Calculated properties

Task: estimate the rev-vdW-DF2//r2SCAN+rVV10 result for bare cubic TaN(100) (0.77 nm² cell).
Answer: work function (WF) 3.52 eV

Task: estimate the rev-vdW-DF2 result for CH3O on Ru(10-11) (0.93 nm² cell).
Answer: surface work function at 9.7 adsorbates/nm² 3.35 eV, average net Bader charge on each adsorbate at 9.7 nm^-2 -0.49 e, surface work function at 10.8 adsorbates/nm² 3.04 eV and average net Bader charge on each adsorbate at 10.8 nm^-2 -0.50 e

Task: estimate the rev-vdW-DF2//r2SCAN+rVV10 result for Br-covered Mo(110) at a coverage of 7.2 Br atoms/nm², starting from the clean surface (0.84 nm² cell) (remark: r2SCAN+rVV10 missed its lab check on level shifts).
Answer: work function (WF) 4.43 eV and Φ(modified) − Φ(unmodified) -0.34 eV

Q: What does r2SCAN+rVV10 give for pseudomorphic Re on bare ZrN(100) (3 monolayers)?
A: The workfunction is 4.35 eV, the minimum interatomic distance between the first monolayer and substrate N is 2.10 Å, the Bader atomic charge averaged over the first layer is -0.19 e, the magnitude of the Hirshfeld spin population N↑ − N↓ per atom in the top layer is 0.00 Bohr magnetons and the d-band center of the topmost atomic layer (EF = 0) is -0.89 eV.

Q: What does r2SCAN+rVV10 give for a single Sb adatom on suspended graphene with a Stone–Wales (55-77) defect (where it lands, in a periodic sheet of 72 atoms)?
A: The work function Φ from the vacuum level on the atom's side is 4.14 eV.

Task: estimate the r2SCAN+rVV10 result for epitaxial Os strained to the in-plane lattice of Re(0001) (3 monolayers).
Answer: workfunction 5.43 eV, minimum interatomic distance between the first monolayer and substrate Re 2.70 Å, Bader atomic charge averaged over the first layer -0.16 e, magnitude of the Hirshfeld spin population N↑ − N↓ per atom in the top layer 0.00 Bohr magnetons and d-band center of the topmost atomic layer (EF = 0) -1.75 eV

Q: What does r2SCAN meta-GGA give for a suspended 1.32 nm diameter [010]-oriented nanowire of TiSi2 (titanium disilicide) (Fddd, orthorhombic) (with a the shortest axis and c the longest, 81 atoms per repeat, as Ti27Si54) (remark: this method missed its lab check on elements' work functions; partly reconstructed from the ideal cut)?
A: The WF is 4.06 eV.

Task: estimate the r2SCAN+rVV10 result for Ca adatom on a free-standing graphene sheet with a C monovacancy edged by 3 N dopants, one on each rim site (where it lands, in a periodic sheet of 71 atoms).
Answer: work function Φ from the vacuum level on the atom's side 2.43 eV

Task: estimate the rev-vdW-DF2 result for an adlayer of OH on Si-terminated hexagonal MoSi2(10-11) (1.07 nm² cell) (remark: the surface itself rearranges).
Answer: surface work function at 13.1 adsorbates/nm² 4.29 eV, average net Bader charge on each adsorbate at 13.1 nm^-2 -0.80 e, surface work function at 15.0 adsorbates/nm² 3.96 eV and average net Bader charge on each adsorbate at 15.0 nm^-2 -0.81 e

Task: estimate the RPBE on rescaled r2SCAN geometries result for a freestanding (100) thin film (t = 0.5 nm) of Ta (elemental tantalum) (Im-3m, cubic) (3 atomic layers) (remark: this method missed its lab check on elements' work functions).
Answer: WF 3.59 eV

Task: estimate the RPBE//r2SCAN+rVV10 result for bare Rh(100) (1.15 nm² cell).
Answer: work function (WF) 4.92 eV

Q: What does r2SCAN+rVV10 give for Pd adatom on a free-standing graphene sheet with a C monovacancy edged by 3 N dopants, one on each rim site (where it lands, in a periodic sheet of 71 atoms)?
A: The work function Φ from the vacuum level on the atom's side is 3.93 eV.

Q: What does RPBE//r2SCAN+rVV10 give for Br-covered Cu(110) at a coverage of 2.8 Br atoms/nm², starting from the clean surface (0.72 nm² cell) (remark: r2SCAN+rVV10 missed its lab check on level shifts)?
A: The work function (WF) is 4.97 eV and the Φ(modified) − Φ(unmodified) is 0.68 eV.

Task: estimate the rev-vdW-DF2 result for an adlayer of N(CH3)2 on Al-terminated Al3Ta(110) (1.4 nm² cell).
Answer: surface work function at 2.9 adsorbates/nm² 3.22 eV, average net Bader charge on each adsorbate at 2.9 nm^-2 -0.94 e, surface work function at 3.6 adsorbates/nm² 3.10 eV, average net Bader charge on each adsorbate at 3.6 nm^-2 -0.94 e, surface work function at 4.3 adsorbates/nm² 3.00 eV and average net Bader charge on each adsorbate at 4.3 nm^-2 -0.94 e

Task: estimate the rev-vdW-DF2 result for Cp-covered Al-terminated Al3Ti(110) (1.87 nm² cell).
Answer: surface work function at 2.1 adsorbates/nm² 4.24 eV, average net Bader charge on each adsorbate at 2.1 nm^-2 -0.77 e, surface work function at 2.7 adsorbates/nm² 4.13 eV, average net Bader charge on each adsorbate at 2.7 nm^-2 -0.78 e, surface work function at 3.2 adsorbates/nm² 4.18 eV and average net Bader charge on each adsorbate at 3.2 nm^-2 -0.74 e

Task: estimate the PBEsol on rescaled r2SCAN geometries result for a freestanding (110) thin film (t = 0.45 nm) of TiN (titanium(III) nitride) (Fm-3m, cubic) (3 atomic layers) (remark: this method missed its lab check on elements' work functions).
Answer: WF 3.25 eV

Task: estimate the rev-vdW-DF2 result for CH3 adlayer on the Si-terminated WSi2(112) surface (tetragonal phase) (1.24 nm² cell) (remark: the surface itself rearranges; may be far too high, as forms that rebuild the surface were set aside).
Answer: surface work function at 10.5 adsorbates/nm² 3.83 eV and average net Bader charge on each adsorbate at 10.5 nm^-2 -0.67 e

Q: What does PBEsol on rescaled r2SCAN geometries give for a freestanding (110) thin film (t = 2.96 nm) of AlIr (Pm-3m, cubic) (14 atomic layers) (remark: this method missed its lab check on elements' work functions)?
A: The WF is 5.13 eV.

Q: What does rev-vdW-DF2//r2SCAN+rVV10 give for F adsorbed on clean RuAl(110), coverage 23.9 nm⁻² (1.00 nm² cell) (remark: a rebuilt layer, which a real surface needn't reach; r2SCAN+rVV10 missed its lab check on level shifts; r2SCAN+rVV10's magnetism here may be an artefact)?
A: The work function (WF) is 6.49 eV and the Φ(modified) − Φ(unmodified) is 1.56 eV.

Q: What does rev-vdW-DF2 give for an adlayer of atomic Co on Co(0001) (0.85 nm² cell) (remark: lies above a mixture of thinner and denser layers in rev-vdW-DF2)?
A: The surface work function at 11.8 adsorbates/nm² is 4.65 eV, the average net Bader charge on each adsorbate at 11.8 nm^-2 is 0.00 e, the surface work function at 14.1 adsorbates/nm² is 4.87 eV, the average net Bader charge on each adsorbate at 14.1 nm^-2 is -0.01 e, the surface work function at 16.5 adsorbates/nm² is 5.00 eV and the average net Bader charge on each adsorbate at 16.5 nm^-2 is -0.02 e.

Task: estimate the r2SCAN+rVV10 result for pseudomorphic W on monolayer MoS2 (2 monolayers).
Answer: workfunction 4.06 eV, minimum interatomic distance between the first monolayer and substrate S 2.52 Å, Bader atomic charge averaged over the first layer 0.24 e, magnitude of the Hirshfeld spin population N↑ − N↓ per atom in the top layer 0.00 Bohr magnetons and d-band center of the topmost atomic layer (EF = 0) 0.27 eV

Task: estimate the RPBE on rescaled r2SCAN geometries result for a freestanding (110) thin film (t = 0.9 nm) of W (wolfram) (Im-3m, cubic) (4 atomic layers) (remark: this method missed its lab check on elements' work functions).
Answer: WF 4.68 eV

Q: What does rev-vdW-DF2 give for an overlayer of Cl atoms on TiSi(210) (Si termination, b < c < a) (0.97 nm² cell)?
A: The surface work function at 1.0 adsorbates/nm² is 5.08 eV, the average net Bader charge on each adsorbate at 1.0 nm^-2 is -0.58 e, the surface work function at 2.1 adsorbates/nm² is 5.43 eV, the average net Bader charge on each adsorbate at 2.1 nm^-2 is -0.56 e, the surface work function at 3.1 adsorbates/nm² is 5.74 eV and the average net Bader charge on each adsorbate at 3.1 nm^-2 is -0.55 e.

Task: estimate the r2SCAN+rVV10 result for O-covered Al(111) at a coverage of 1.2 O atoms/nm², starting from the clean surface (0.83 nm² cell) (remark: this method missed its lab check on level shifts).
Answer: work function (WF) 4.15 eV and Φ(modified) − Φ(unmodified) -0.04 eV

Task: estimate the r2SCAN meta-GGA result for a freestanding (110) thin film (t = 4.05 nm) of NiAl (nickel monoaluminide) (Pm-3m, cubic) (20 atomic layers) (remark: this method missed its lab check on elements' work functions).
Answer: WF 4.85 eV

Task: estimate the rev-vdW-DF2 result for CO on Ir(111) (1.03 nm² cell).
Answer: surface work function at 13.6 adsorbates/nm² 6.37 eV, average net Bader charge on each adsorbate at 13.6 nm^-2 -0.13 e, surface work function at 15.5 adsorbates/nm² 6.28 eV and average net Bader charge on each adsorbate at 15.5 nm^-2 -0.12 e

Q: What does rev-vdW-DF2 give for the SiF/NiSi(010) adlayer (Ni/Si-terminated substrate, axes b < a < c) (1.16 nm² cell) (remark: lies above a mixture of thinner and denser layers in rev-vdW-DF2)?
A: The surface work function at 3.5 adsorbates/nm² is 5.75 eV and the average net Bader charge on each adsorbate at 3.5 nm^-2 is 0.17 e.

Q: What does RPBE on rescaled r2SCAN geometries give for a free-standing 0.95 nm diameter [001] nanowire of TiAl (P4/mmm) (indices of the four-atom cell, 18 atoms per repeat, as Al9Ti9) (remark: this method missed its lab check on elements' work functions)?
A: The WF is 3.69 eV.

Q: What does rev-vdW-DF2 give for F-covered CoSi2(110) surface with Co/Si termination (atomic F adlayer) (1.21 nm² cell) (remark: the surface itself rearranges; may be far too high, as forms that rebuild the surface were set aside)?
A: The surface work function at 14.8 adsorbates/nm² is 6.56 eV, the average net Bader charge on each adsorbate at 14.8 nm^-2 is -0.81 e, the surface work function at 16.5 adsorbates/nm² is 6.66 eV, the average net Bader charge on each adsorbate at 16.5 nm^-2 is -0.83 e, the surface work function at 17.3 adsorbates/nm² is 7.21 eV and the average net Bader charge on each adsorbate at 17.3 nm^-2 is -0.80 e.

Q: What does r2SCAN+rVV10 give for pseudomorphic Ag on Al(100) (3 monolayers)?
A: The workfunction is 4.25 eV, the minimum interatomic distance between the first monolayer and substrate Al is 2.79 Å, the magnitude of the Hirshfeld spin population N↑ − N↓ per atom in the top layer is 0.00 Bohr magnetons and the d-band center of the topmost atomic layer (EF = 0) is -4.44 eV.

Q: What does rev-vdW-DF2 give for an adlayer of SiF on Si-terminated NiSi2(111) (1.15 nm² cell)?
A: The surface work function at 0.9 adsorbates/nm² is 4.95 eV, the average net Bader charge on each adsorbate at 0.9 nm^-2 is -0.01 e, the surface work function at 5.2 adsorbates/nm² is 5.86 eV, the average net Bader charge on each adsorbate at 5.2 nm^-2 is 0.04 e, the surface work function at 7.8 adsorbates/nm² is 5.75 eV and the average net Bader charge on each adsorbate at 7.8 nm^-2 is 0.09 e.

Q: What does rev-vdW-DF2 give for an adlayer of NH2 on Si-terminated MnP-type RhSi(011) (axes b < a < c) (1.58 nm² cell) (remark: the surface itself rearranges)?
A: The surface work function at 7.6 adsorbates/nm² is 3.40 eV, the average net Bader charge on each adsorbate at 7.6 nm^-2 is -0.71 e, the surface work function at 10.1 adsorbates/nm² is 3.25 eV, the average net Bader charge on each adsorbate at 10.1 nm^-2 is -0.67 e, the surface work function at 12.6 adsorbates/nm² is 2.70 eV and the average net Bader charge on each adsorbate at 12.6 nm^-2 is -0.66 e.